crystal & space group & system & functional & result \\
\hline
IrCo7Ni2 & C2/m & - & PBEsol+DMFT & largest lasting moment of a d shell in the paramagnet 0.805 μB; largest instantaneous moment of a d shell 1.631 μB; mass enhancement of the quasiparticles 2.105 \\
FeAl & Pm-3m & Nb substituting for Fe, 1 in 16 & PBEsol+DMFT & largest lasting moment of a d shell in the paramagnet 1.260 μB; largest instantaneous moment of a d shell 2.023 μB \\
YFe2Ga2C & P4/mmm & Lu(Y) defect, 1 out of 4 & PBEsol+DMFT & largest lasting moment of a d shell in the paramagnet 0.440 μB; largest instantaneous moment of a d shell 1.783 μB \\
(1 0 0) MnFeAl surface & P4/nmm & 5.6 Å thick layer & PBEsol+DMFT & largest lasting moment of a d shell in the paramagnet 3.396 μB; largest instantaneous moment of a d shell 3.574 μB \\
MnFe2Al & F-43m & neutral V(Fe) defect (next to 4 Fe and 4 Mn), 32-atom host supercell & PBEsol+DMFT & largest lasting moment of a d shell in the paramagnet 2.981 μB; largest instantaneous moment of a d shell 3.275 μB \\
SrPdF6 & R-3 & neutral H(i) defect, 32-atom host supercell & PBEsol+DMFT & largest lasting moment of a d shell in the paramagnet 0.910 μB; largest instantaneous moment of a d shell 1.180 μB \\
FeSi-type ruthenium monosilicide & - & - & PBEsol+DMFT & largest lasting moment of a d shell in the paramagnet 0.071 μB; largest instantaneous moment of a d shell 1.423 μB \\
Cs2PdS2 & Immm & (010) surface, 7.4 Å film & PBEsol+DMFT & largest lasting moment of a d shell in the paramagnet 0.000 μB; largest instantaneous moment of a d shell 0.786 μB \\
Mo2FeB2 & P4/mbm & Al substituting for B, 1 in 12 & PBEsol+DMFT & largest lasting moment of a d shell in the paramagnet 1.728 μB; largest instantaneous moment of a d shell 2.265 μB \\
MoZnInF6 & P312 & neutral Cu(i) defect, 27-atom host supercell & PBEsol+DMFT & largest lasting moment of a d shell in the paramagnet 2.877 μB; largest instantaneous moment of a d shell 2.968 μB \\
VNi6Si & P4/mmm & neutral v(V) defect, 32-atom host supercell & PBEsol+DMFT & largest lasting moment of a d shell in the paramagnet 0.095 μB; largest instantaneous moment of a d shell 1.882 μB \\
CoPd2PtSe6 & R-3 & - & PBEsol+DMFT & largest lasting moment of a d shell in the paramagnet 0.296 μB; largest instantaneous moment of a d shell 1.429 μB; mass enhancement of the quasiparticles 1.169 \\